Task: estimate the HSE06 result for a 2D sheet of SnMg2Se6S (remark: doubtful).
Answer: electron affinity χ 4.34 eV

Q: What does PBEsol give for a sheet of SnGePCl?
A: The electron affinity χ is 4.42 eV.

Q: What does LDA give for a 2D sheet of indium(II) telluride (strained +1% along both in-plane axes)?
A: The electron affinity χ is 4.11 eV.

Task: estimate the HSE06@PBE result for a sheet of PbSe.
Answer: electron affinity χ 3.01 eV

Q: What does PBE+D3(BJ) give for a sheet of InGaSe2 (remark: doubtful)?
A: The electron affinity χ is 4.33 eV.

Q: What does PBE give for a 2D sheet of MoSSe (remark: doubtful)?
A: The electron affinity χ is 4.46 eV.

Q: What does PBEsol give for a 2D sheet of antimony(III) selenide (at the lattice parameters of Sb2S3)?
A: The electron affinity χ is 4.08 eV.

Task: estimate the PBE0@PBE result for a sheet of ZrSn2PtSe8 (+2.25% biaxial strain in its plane).
Answer: electron affinity χ 5.10 eV

Q: What does r2SCAN give for a 2D sheet of magnesium diiodide?
A: The electron affinity χ is 2.47 eV.

Q: What does HSEsol give for a 2D sheet of Pb2SSe (uniaxial Δa/a0 = +4%, with a the shortest lattice vector) (remark: doubtful)?
A: The electron affinity χ is 3.34 eV.

Task: estimate the PBEsol result for a 2D sheet of Ga2TeSe (strained +3% along both in-plane axes) (remark: doubtful).
Answer: electron affinity χ 4.58 eV

Task: estimate the PBE result for a 2D sheet of Sb4S3Se3 (remark: doubtful).
Answer: electron affinity χ 4.55 eV

Task: estimate the PBE+D3 result for a sheet of SnMgO2 (-3% uniaxial strain along a shortest lattice vector) (remark: doubtful).
Answer: electron affinity χ 0.68 eV

Task: estimate the PBE0@PBE result for a 2D sheet of yttrium(III) chloride (at the lattice parameters of InCl3).
Answer: electron affinity χ 2.67 eV

Q: What does r2SCAN+rVV10 give for a 2D sheet of SnSSe (remark: doubtful)?
A: The electron affinity χ is 5.18 eV.

Task: estimate the LAK result for a 2D sheet of thallium oxide (Tl4O3).
Answer: electron affinity χ 3.27 eV

Q: What does PBEsol give for a 2D sheet of cadmium nickel bromide (CdNi2Br6) (uniaxial strain of -1% in the sheet plane, transverse to the shortest primitive vector)?
A: The electron affinity χ is 5.22 eV.

Task: estimate the PBEsol result for a 2D sheet of GaCrS2Cl2 (at the lattice parameters of CrGaS2Br2) (remark: doubtful).
Answer: electron affinity χ 5.74 eV

Task: estimate the PBEsol result for a sheet of BiSbSeTe2 (+1.6% uniaxial strain in its plane, at right angles to a shortest lattice vector).
Answer: electron affinity χ 4.74 eV

Task: estimate the PBE result for a sheet of WSSe (remark: doubtful).
Answer: electron affinity χ 4.06 eV

Q: What does LDA give for a 2D sheet of germanium monotelluride?
A: The electron affinity χ is 3.66 eV.

Q: What does PBEsol give for a 2D sheet of diphosphorus triselenide (uniaxial strain of -1% in the sheet plane, transverse to the shortest primitive vector)?
A: The electron affinity χ is 3.67 eV.

Task: estimate the LDA result for a 2D sheet of Sn2SSe.
Answer: electron affinity χ 3.61 eV

Q: What does HSE06 give for a 2D sheet of GST-124 (remark: doubtful)?
A: The electron affinity χ is 4.53 eV.

Q: What does r2SCAN+rVV10 give for a 2D sheet of GeBiSbTe4 (remark: doubtful)?
A: The electron affinity χ is 4.88 eV.

Q: What does PBE give for a 2D sheet of Zn2PI (remark: doubtful)?
A: The electron affinity χ is 2.94 eV.

Q: What does TPSS give for a 2D sheet of As4Se4BrClI2 (remark: doubtful: the k-points may have missed a band edge, or a crossing of bands)?
A: The electron affinity χ is 4.01 eV.

Q: What does WC give for a 2D sheet of PtZrS2Se2 (uniaxial Δa/a0 = +1.5%, with a the shortest lattice vector) (remark: doubtful)?
A: The electron affinity χ is 5.29 eV.

Task: estimate the r2SCAN+rVV10 result for a sheet of HfSe2.
Answer: electron affinity χ 4.92 eV

Task: estimate the LDA result for a 2D sheet of Bi2Sb2SeTe5 (remark: doubtful).
Answer: electron affinity χ 4.50 eV

Task: estimate the LDA result for a 2D sheet of indium aluminum gallium selenide (In3Al2GaSe6) (uniaxial Δa/a0 = +0.75%, with a the shortest lattice vector) (remark: doubtful).
Answer: electron affinity χ 4.80 eV

Task: estimate the PBEsol result for a 2D sheet of tungsten molybdenum selenide (WMoSe4).
Answer: electron affinity χ 5.00 eV